Calculated properties

NiGa$_{2}$S$_{4}$ (P$\bar{3}$m1) by r2SCAN+rVV10 -> mean onsite force constant of the nickel atoms 116 N/m, mean onsite force constant of the gallium atoms 186 N/m, mean onsite force constant of the sulfur atoms 157 N/m
K$_{3}$AuO (Pm$\bar{3}$m) by r2SCAN+rVV10 -> mean onsite force constant of the potassium atoms 34 N/m, mean onsite force constant of the gold atoms 15 N/m, mean onsite force constant of the oxygen atoms 69 N/m
AgP$_{15}$ (P$\bar{1}$) by r2SCAN+rVV10 -> mean onsite force constant of the silver atoms 46 N/m, mean onsite force constant of the phosphorus atoms 193 N/m
NiWO4 (C2/m) by r2SCAN+U -> mean onsite force constant of the nickel atoms 197 N/m, mean onsite force constant of the tungsten atoms 872 N/m, mean onsite force constant of the oxygen atoms 285 N/m
Ca3Zn2P4 (C2/m) by r2SCAN meta-GGA -> mean onsite force constant of the calcium atoms 76 N/m, mean onsite force constant of the zinc atoms 91 N/m, mean onsite force constant of the phosphorus atoms 119 N/m
NbFeRuAl (F$\bar{4}$3m) by r2SCAN meta-GGA -> mean onsite force constant of the niobium atoms 264 N/m, mean onsite force constant of the iron atoms 179 N/m, mean onsite force constant of the ruthenium atoms 266 N/m, mean onsite force constant of the aluminum atoms 164 N/m
Ba$_{2}$SrO$_{3}$ (P$\bar{3}$m1) by r2SCAN meta-GGA -> mean onsite force constant of the barium atoms 93 N/m, mean onsite force constant of the strontium atoms 98 N/m, mean onsite force constant of the oxygen atoms 64 N/m
Cu$_{2}$Mg(PO$_{4}$)$_{2}$ (P1) by r2SCAN meta-GGA -> mean onsite force constant of the copper atoms 196 N/m, mean onsite force constant of the magnesium atoms 173 N/m, mean onsite force constant of the phosphorus atoms 977 N/m, mean onsite force constant of the oxygen atoms 348 N/m
YBO$_{3}$ (R$\bar{3}$c) by r2SCAN meta-GGA -> mean onsite force constant of the yttrium atoms 217 N/m, mean onsite force constant of the boron atoms 614 N/m, mean onsite force constant of the oxygen atoms 311 N/m
TiCr$_{2}$AlC$_{2}$ (P6$_{3}$/mmc) by r2SCAN meta-GGA -> mean onsite force constant of the titanium atoms 312 N/m, mean onsite force constant of the chromium atoms 242 N/m, mean onsite force constant of the aluminum atoms 110 N/m, mean onsite force constant of the carbon atoms 277 N/m
tetragonal BaNi$_{2}$As$_{2}$ by r2SCAN meta-GGA -> mean onsite force constant of the barium atoms 57 N/m, mean onsite force constant of the nickel atoms 101 N/m, mean onsite force constant of the arsenic atoms 133 N/m
Na$_{2}$BO$_{2}$(OH) (Pnma) by r2SCAN meta-GGA -> mean onsite force constant of the sodium atoms 58 N/m, mean onsite force constant of the hydrogen atoms 190 N/m, mean onsite force constant of the boron atoms 639 N/m, mean onsite force constant of the oxygen atoms 348 N/m